{"compound": "monoclinic Bi2Sb2STe5", "space_group": "Cm", "system": "neutral antisite sulfur on the antimony sublattice (SSb) (site 2 of 2), cell size N_atoms = 30", "method": "rev-vdW-DF2", "remark": "doubtful: the moment doesn't fit the electron count, so bands are partly filled on this k-mesh", "total spin moment m_s of the cell [μ_B]": 0.779, "largest atomic spin magnetic moment [μ_B]": 0.097}
{"compound": "cubic TiCoPdGa", "space_group": "F-43m", "system": "indium atom occupying a gallium lattice site (InGa), 1/8 substitution", "method": "r²SCAN", "remark": "doubtful: the cells may be in different spin or electronic states, so their differences needn't come from the stated change", "total spin moment m_s of the cell [μ_B]": 15.01}
{"compound": "ferroelectric LiNbO3", "system": "hafnium atom occupying a lithium lattice site (HfLi), 1/8 substitution", "method": "AK13", "total spin moment m_s of the cell [μ_B]": 3.004, "largest atomic spin magnetic moment [μ_B]": 0.482}
{"compound": "rock-salt KCl", "space_group": "Fm-3m", "system": "O substituting for Cl, 25% O", "method": "WC", "total spin moment m_s of the cell [μ_B]": 1, "largest atomic spin magnetic moment [μ_B]": 0.707}
{"compound": "Zn2SiO4 phase II", "system": "platinum atom occupying a zinc lattice site (PtZn), 1/8 substitution", "method": "r²SCAN", "total spin moment m_s of the cell [μ_B]": 2}
{"compound": "clinopyroxene MgGeO3", "space_group": "C2/c", "system": "gold atom occupying a magnesium lattice site (AuMg) (site 2 of 2), 12.5% Au substitution", "method": "BLYP", "total spin moment m_s of the cell [μ_B]": 1, "largest atomic spin magnetic moment [μ_B]": 0.511}
{"compound": "TeO3", "space_group": "R-3c", "system": "Au substituting for Te, 25% Au", "method": "MS-B86bl", "total spin moment m_s of the cell [μ_B]": 1, "largest atomic spin magnetic moment [μ_B]": 0.119}
{"compound": "triclinic Ag2ZnSnS3Te", "space_group": "P1", "system": "phosphorus atom occupying a tellurium lattice site (PTe), 1/4 substitution", "method": "LDA", "remark": "doubtful", "total spin moment m_s of the cell [μ_B]": 0.397, "largest atomic spin magnetic moment [μ_B]": 0.172}
{"compound": "orthorhombic Sc4In2AlN7", "space_group": "Imm2", "system": "neutral nitrogen vacancy (VN) (site 2 of 7), cell size N_atoms = 28", "method": "r2SCAN+D3(BJ)", "remark": "doubtful: the moment doesn't fit the electron count, so bands are partly filled on this k-mesh", "total spin moment m_s of the cell [μ_B]": 0.647, "largest atomic spin magnetic moment [μ_B]": 0.083}
{"compound": "monoclinic Sr2HfPtO6", "space_group": "C2/m", "system": "neutral strontium vacancy (VSr), cell size N_atoms = 30", "method": "r2SCAN+D3(BJ)", "remark": "doubtful: the moment doesn't fit the electron count, so bands are partly filled on this k-mesh", "total spin moment m_s of the cell [μ_B]": 1.649, "largest atomic spin magnetic moment [μ_B]": 0.250}
{"compound": "rock-salt SnSe", "space_group": "Fm-3m", "system": "Mn substituting for Sn, 1 in 16", "method": "LDA", "total spin moment m_s of the cell [μ_B]": 4.998, "largest atomic spin magnetic moment [μ_B]": 4.182}
{"compound": "tetragonal Ba3NiN2O", "space_group": "P4/mmm", "system": "neutral oxygen vacancy (VO), cell size N_atoms = 28", "method": "r2SCAN+rVV10", "remark": "doubtful: the moment doesn't fit the electron count, so bands are partly filled on this k-mesh", "total spin moment m_s of the cell [μ_B]": 6.218, "largest atomic spin magnetic moment [μ_B]": 0.996}
{"compound": "Ti3GeO8", "space_group": "P-4m2", "system": "neutral O vacancy (site 2 of 4), 48-atom cell", "method": "r2SCAN+D3(BJ)", "remark": "doubtful", "total spin moment m_s of the cell [μ_B]": 0.425, "largest atomic spin magnetic moment [μ_B]": 0.031}
{"compound": "WMo3SSe7", "space_group": "P3m1", "system": "V substituting for Mo (site 1 of 3), 1 in 12", "method": "HSE", "remark": "doubtful: the moment doesn't fit the electron count, so bands are partly filled on this k-mesh", "total spin moment m_s of the cell [μ_B]": 0.500, "largest atomic spin magnetic moment [μ_B]": 1.095}
{"compound": "orthorhombic BaZnCl4", "space_group": "Pbcn", "system": "neutral chlorine vacancy (VCl) (site 1 of 2), cell size N_atoms = 24", "method": "r2SCAN+D4", "total spin moment m_s of the cell [μ_B]": 1, "largest atomic spin magnetic moment [μ_B]": 0.227}
{"compound": "rhombohedral YSc6InN8", "space_group": "R3m", "system": "neutral scandium vacancy (VSc) (site 5 of 6), cell size N_atoms = 48", "method": "r²SCAN", "remark": "doubtful: the moment doesn't fit the electron count, so bands are partly filled on this k-mesh", "total spin moment m_s of the cell [μ_B]": 2.28, "largest atomic spin magnetic moment [μ_B]": 0.448}